Simulation summary

Compound, Space group, Case, Method, Remark, Result
silicon (Si), "Fd-3m, no. 227", "As replacing Si at the coherent twin interface with (111) twin plane, q = 0, including its carrier, as in heavily doped material", HSE06 on r2SCAN geometries (VASP), not checked against measurements; the cell has little or no gap, segregation energy at the site closest to the fault plane (negative = bound) -0.015 eV; segregation energy at the lowest-energy site near the fault (negative = bound) -0.026 eV
rhenium (Re), "P63/mmc, no. 194", Hf substituting for Re at the I2 intrinsic stacking fault on (0001), r²SCAN, not checked against measurements, segregation energy at the site closest to the fault plane (negative = bound) -0.731 eV
one oxygen atom incorporated on the silicon sublattice of NiSi at 2.5 Å below the Ni/Si-terminated (111) face, -, "shortest axis b, longest axis c, oxygen relaxes out of the lattice site", r2SCAN+rVV10 on rescaled rev-vdW-DF2 geometries, "the same calculation in rev-vdW-DF2 missed its lab check on pure metals; a whole plane shifted sideways, so it may depend on the slab's size; metastable, as the impurity lies over 1 eV lower away from the site; reference state: a whole plane shifted sideways, so it may depend on the slab's size", energy change on moving the impurity to this site from an equivalent site 4.9 Å below the surface -0.09 eV
indium phosphide (InP), "F-43m, no. 216", "Mg replacing In at the coherent twin interface with (111) twin plane, twinned by rotation, not reflection, net charge -1", PBEsol on rescaled r2SCAN geometries (VASP), not checked against measurements; uncertain by about 0.005 eV from the potential step across the fault, "dopant segregation energy at the site closest to the fault plane, taken from the side of the polar fault with the lower dopant energy, negative values meaning segregation is favored 0.000 eV; dopant segregation energy at the most favorable site near the fault, taken from the side of the polar fault with the lower dopant energy, negative values meaning segregation is favored -0.002 eV"
zinc selenide (ZnSe), "F-43m, no. 216", "Zn-site In at the (111) ISF, defect charge of +1", PBEsol on r2SCAN geometries, not checked against measurements, "dopant segregation energy at the site closest to the fault plane, taken from the side of the polar fault with the lower dopant energy, negative values meaning segregation is favored -0.014 eV"
one germanium atom incorporated on the silicon sublattice of CoSi at 3.0 Å below the Co/Si-terminated (100) face, -, -, r2SCAN+rVV10 on rescaled rev-vdW-DF2 geometries, the same calculation in rev-vdW-DF2 missed its lab check on pure metals; the slab may have a lower magnetic state, energy change on moving the impurity to this site from an equivalent site 4.4 Å below the surface -0.03 eV
zinc telluride (ZnTe), "F-43m, no. 216", "N replacing Te at the coherent twin interface with (111) twin plane, twinned by rotation, not reflection, net charge -1", HSE06 on r2SCAN geometries, not checked against measurements, "dopant segregation energy at the site closest to the fault plane, taken from the side of the polar fault with the lower dopant energy, negative values meaning segregation is favored 0.028 eV; dopant segregation energy at the most favorable site near the fault, taken from the side of the polar fault with the lower dopant energy, negative values meaning segregation is favored 0.005 eV"
rhodium (Rh), "Fm-3m, no. 225", Se substituting for Rh at the unstable stacking fault for 1/6[11-2] slip on (111), RPBE on r2SCAN geometries, not checked against measurements, segregation energy at the site closest to the fault plane (negative = bound) -0.293 eV
Pt, Fm-3m, Sb on Pt's site at the intrinsic stacking fault on (111), RPBE on r2SCAN geometries, not checked against measurements, segregation energy at the site closest to the fault plane (negative = bound) -0.188 eV
aluminum phosphide (AlP), "F-43m, no. 216", "Al-site Mn at the (111) ISF, defect charge of -1", HSE06 on r2SCAN geometries, not checked against measurements, "dopant segregation energy at the site closest to the fault plane, taken from the side of the polar fault with the lower dopant energy, negative values meaning segregation is favored 0.009 eV; dopant segregation energy at the most favorable site near the fault, taken from the side of the polar fault with the lower dopant energy, negative values meaning segregation is favored -0.017 eV"
silver (Ag), "Fm-3m, no. 225", Li replacing Ag at the coherent twin interface with (111) twin plane, r²SCAN, not checked against measurements, segregation energy at the site closest to the fault plane (negative = bound) -0.004 eV
ruthenium aluminide (RuAl), "Pm-3m, no. 221", "substitutional Nb on the Ru sublattice at an anti-phase boundary on (110), displacement vector 1/2[1-11], after lateral displacement from the ideal structure", RPBE on r2SCAN geometries, not checked against measurements; the reference site may not be converged, segregation energy at the site closest to the fault plane (negative = bound) -0.162 eV
Mo, Im-3m, Bi on Mo's site at the top of the slip by 1/2[11-1] on (112), PBEsol on r2SCAN geometries, not checked against measurements, segregation energy at the site closest to the fault plane (negative = bound) -1.241 eV
germanium (Ge), "Fd-3m, no. 227", "In replacing Ge at the coherent twin interface with (111) twin plane, q = 0, including its carrier, as in heavily doped material", HSE06 on r2SCAN geometries (VASP), not checked against measurements; the cell has little or no gap, segregation energy at the site closest to the fault plane (negative = bound) -0.045 eV
single Sn-for-Pt substitution 1.0 Å under the terminating Si plane of PtSi(011), -, "shortest axis b, longest axis c, tin relaxes out of the lattice site", rev-vdW-DF2, "this method missed its lab check on pure metals; reference state: metastable, as a structure with a displaced host atom lies lower", energy change on moving the impurity to this site from an equivalent site 4.0 Å below the surface -2.70 eV
gold (Au), "Fm-3m, no. 225", Au-site Zn at the (111) ISF, PBEsol on rescaled r2SCAN geometries (VASP), not checked against measurements, segregation energy at the site closest to the fault plane (negative = bound) -0.027 eV
zinc oxide (ZnO), "P63mc, no. 186", "Sb substituting for O at the I2 intrinsic stacking fault on (0001), defect charge of -1", PBEsol on r2SCAN geometries, not checked against measurements, "dopant segregation energy at the site closest to the fault plane, taken from the side of the polar fault with the lower dopant energy, negative values meaning segregation is favored -0.094 eV"
SiC, P63mc, "Sn on Si's site at the stacking fault (4,1) on (0001), 4H polytype, Zhdanov numbers counted towards the Si face, charge 0", r2SCAN (VASP), not checked against measurements, "stacking-fault segregation energy (site closest to the fault plane, bulk h-site reference, negative if favorable) 0.045 eV; E_seg (lowest-energy site near the SF vs. bulk h site, negative = bound) 0.000 eV"
C, Fd-3m, "Te on C's site at the coherent twin boundary on (111), charge 0", HSE06 on r2SCAN geometries, not checked against measurements; a lower structure may be missing, segregation energy at the site closest to the fault plane (negative = bound) -0.483 eV; segregation energy at the lowest-energy site near the fault (negative = bound) -0.624 eV
aluminum (Al), "Fm-3m, no. 225", Mn replacing Al at the coherent twin interface with (111) twin plane, RPBE on r2SCAN geometries, not checked against measurements; the reference site may not be converged, segregation energy at the site closest to the fault plane (negative = bound) 0.022 eV; segregation energy at the lowest-energy site near the fault (negative = bound) 0.020 eV
F in place of one Ni atom in the top plane of the Ni-terminated δ-Ni2Si(100) surface, -, "axes b < a < c, F relaxes off the site", r2SCAN+rVV10 on rescaled rev-vdW-DF2 geometries, the same calculation in rev-vdW-DF2 missed its lab check on pure metals, energy change on moving the impurity to this site from an equivalent site 4.4 Å below the surface -4.13 eV
single Zn-for-Ir substitution 0.8 Å under the terminating Si plane of IrSi(011), -, axis convention b < a < c, BEEF-vdW on rescaled rev-vdW-DF2 geometries, "the same calculation in rev-vdW-DF2 missed its lab check on pure metals; reference state: a whole plane shifted sideways, so it may depend on the slab's size", energy change on moving the impurity to this site from an equivalent site 3.5 Å below the surface -0.38 eV
indium arsenide (InAs), "F-43m, no. 216", "substitutional S on the As sublattice at an anti-phase boundary on (110), after in-plane rigid-body translation from the ideal configuration, in the +1 charge state", HSE06 on r2SCAN geometries, not checked against measurements; the reference site may not be converged, segregation energy at the site closest to the fault plane (negative = bound) 0.501 eV; segregation energy at the lowest-energy site near the fault (negative = bound) -0.075 eV
gallium nitride (GaN), "P63mc, no. 186", "Be substituting for Ga at the I2 intrinsic stacking fault on (0001), defect charge of -1", r²SCAN, not checked against measurements, "dopant segregation energy at the site closest to the fault plane, taken from the side of the polar fault with the lower dopant energy, negative values meaning segregation is favored 0.091 eV; dopant segregation energy at the most favorable site near the fault, taken from the side of the polar fault with the lower dopant energy, negative values meaning segregation is favored 0.010 eV"